First-principles data

* gaseous SnCl2(PMe3), name: dichloro(trimethylphosphine)tin: binary-encounter-Bethe (BEB) theory on Hartree-Fock orbitals with an ωB97M-V threshold (remark: not checked against measurements) total electron ionization (EI) cross-section maximum 22.3 Å², peak position of the electron-impact ionization cross section 66 eV
* gaseous OAc, name: the neutral radical of the acetato ligand: binary-encounter-Bethe (BEB) theory on Hartree-Fock orbitals with an ωB97M-V threshold total electron ionization (EI) cross-section maximum 6.52 Å²
* gaseous FeI2, name: iron diiodide: binary-encounter-Bethe (BEB) theory on Hartree-Fock orbitals with an ωB97M-V threshold (remark: not checked against measurements; its ionization threshold is unsure; Hartree-Fock's electronic state may differ from DFT's) total electron ionization (EI) cross-section maximum 13.5 Å², peak position of the electron-impact ionization cross section 56 eV
* gaseous SiCl2(NHtBu), name: (tert-butylamido)dichlorosilicon: binary-encounter-Bethe (BEB) theory on Hartree-Fock orbitals with an ωB97M-V threshold (remark: not checked against measurements) total electron ionization (EI) cross-section maximum 21.1 Å², peak position of the electron-impact ionization cross section 74 eV
* gaseous FeH2, name: iron dihydride: binary-encounter-Bethe (BEB) theory on Hartree-Fock orbitals with an ωB97M-V threshold (remark: not checked against measurements; Hartree-Fock's electronic state may differ from DFT's) total electron ionization (EI) cross-section maximum 4.47 Å², peak position of the electron-impact ionization cross section 64 eV
* gaseous Mg(SH)2, name: bis(sulfanyl)magnesium: binary-encounter-Bethe (BEB) theory on Hartree-Fock orbitals with an ωB97M-V threshold (remark: not checked against measurements) total electron ionization (EI) cross-section maximum 11.3 Å², peak position of the electron-impact ionization cross section 56 eV
* gaseous SiF2(NEtMe), name: (ethylmethylamido)difluorosilicon: binary-encounter-Bethe (BEB) theory on Hartree-Fock orbitals with an ωB97M-V threshold (remark: not checked against measurements) total electron ionization (EI) cross-section maximum 13.8 Å², peak position of the electron-impact ionization cross section 86 eV
* gaseous AuMe2, name: dimethylgold: binary-encounter-Bethe (BEB) theory on Hartree-Fock orbitals with an ωB97M-V threshold (remark: not checked against measurements; Hartree-Fock's electronic state may differ from DFT's) total electron ionization (EI) cross-section maximum 12.1 Å², peak position of the electron-impact ionization cross section 74 eV
* gaseous OsS2, name: osmium disulfide: binary-encounter-Bethe (BEB) theory on Hartree-Fock orbitals with an ωB97M-V threshold (remark: not checked against measurements; its ionization threshold is unsure; Hartree-Fock's electronic state may differ from DFT's) total electron ionization (EI) cross-section maximum 12.1 Å², peak position of the electron-impact ionization cross section 64 eV
* gaseous HC3N, name: cyanoacetylene: binary-encounter-Bethe (BEB) theory on Hartree-Fock orbitals with an ωB97M-V threshold total electron ionization (EI) cross-section maximum 6.56 Å²
* gaseous RhMeCl2, name: dichloro(methyl)rhodium: binary-encounter-Bethe (BEB) theory on Hartree-Fock orbitals with an ωB97M-V threshold (remark: not checked against measurements; Hartree-Fock's electronic state may differ from DFT's; a ground state's spin is unsure) total electron ionization (EI) cross-section maximum 13.3 Å², peak position of the electron-impact ionization cross section 76 eV
* gaseous CoCl2(py), name: dichloro(pyridine)cobalt: binary-encounter-Bethe (BEB) theory on Hartree-Fock orbitals with an ωB97M-V threshold (remark: not checked against measurements; its ionization threshold is unsure; Hartree-Fock's electronic state may differ from DFT's) total electron ionization (EI) cross-section maximum 19.9 Å², peak position of the electron-impact ionization cross section 78 eV
* gaseous GeBrI, name: bromoiodogermylene: binary-encounter-Bethe (BEB) theory on Hartree-Fock orbitals with an ωB97M-V threshold (remark: not checked against measurements) total electron ionization (EI) cross-section maximum 13.0 Å², peak position of the electron-impact ionization cross section 55 eV
* gaseous Ti(NHMe)(OMe)3, name: trimethoxo(methylamido)titanium: binary-encounter-Bethe (BEB) theory on Hartree-Fock orbitals with an ωB97M-V threshold (remark: not checked against measurements; Hartree-Fock's electronic state may differ from DFT's) total electron ionization (EI) cross-section maximum 21.1 Å², peak position of the electron-impact ionization cross section 84 eV
* gaseous Al(C5Me5)Me, name: methyl(pentamethylcyclopentadienyl)aluminium: binary-encounter-Bethe (BEB) theory on Hartree-Fock orbitals with an ωB97M-V threshold (remark: not checked against measurements) total electron ionization (EI) cross-section maximum 30.3 Å², peak position of the electron-impact ionization cross section 70 eV
* gaseous FeH2(CO), name: carbonyldihydridoiron: binary-encounter-Bethe (BEB) theory on Hartree-Fock orbitals with an ωB97M-V threshold (remark: not checked against measurements; Hartree-Fock's electronic state may differ from DFT's; a ground state's spin is unsure) total electron ionization (EI) cross-section maximum 6.68 Å², peak position of the electron-impact ionization cross section 80 eV
* gaseous SiBr, name: bromosilylidyne radical: binary-encounter-Bethe (BEB) theory on Hartree-Fock orbitals with an ωB97M-V threshold (remark: not checked against measurements) total electron ionization (EI) cross-section maximum 8.18 Å², peak position of the electron-impact ionization cross section 54 eV
* gaseous SiF2I, name: difluoroiodosilyl radical: binary-encounter-Bethe (BEB) theory on Hartree-Fock orbitals with an ωB97M-V threshold (remark: not checked against measurements) total electron ionization (EI) cross-section maximum 8.94 Å², peak position of the electron-impact ionization cross section 72 eV
* gaseous AlMe2(OCH2CF3), name: dimethyl(2,2,2-trifluoroethoxo)aluminium: binary-encounter-Bethe (BEB) theory on Hartree-Fock orbitals with an ωB97M-V threshold (remark: not checked against measurements) total electron ionization (EI) cross-section maximum 15.8 Å², peak position of the electron-impact ionization cross section 89 eV
* gaseous RhF(CO)2, name: dicarbonylfluororhodium: binary-encounter-Bethe (BEB) theory on Hartree-Fock orbitals with an ωB97M-V threshold (remark: not checked against measurements; Hartree-Fock's electronic state may differ from DFT's) total electron ionization (EI) cross-section maximum 10.7 Å², peak position of the electron-impact ionization cross section 100 eV
* gaseous Se(SiH3)Cl, name: chloro(silyl)selenium: binary-encounter-Bethe (BEB) theory on Hartree-Fock orbitals with an ωB97M-V threshold (remark: not checked against measurements) total electron ionization (EI) cross-section maximum 11.5 Å², peak position of the electron-impact ionization cross section 62 eV
* gaseous ClO2, name: chlorine dioxide: binary-encounter-Bethe (BEB) theory on Hartree-Fock orbitals with an ωB97M-V threshold (remark: not checked against measurements; its ionization threshold is unsure) total electron ionization (EI) cross-section maximum 5.09 Å², peak position of the electron-impact ionization cross section 98 eV
* gaseous Sn(CF3), name: (trifluoromethyl)tin: binary-encounter-Bethe (BEB) theory on Hartree-Fock orbitals with an ωB97M-V threshold (remark: not checked against measurements) total electron ionization (EI) cross-section maximum 8.02 Å², peak position of the electron-impact ionization cross section 86 eV
* gaseous AlMe(OH2), name: aqua(methyl)aluminium: binary-encounter-Bethe (BEB) theory on Hartree-Fock orbitals with an ωB97M-V threshold (remark: not checked against measurements) total electron ionization (EI) cross-section maximum 9.79 Å², peak position of the electron-impact ionization cross section 58 eV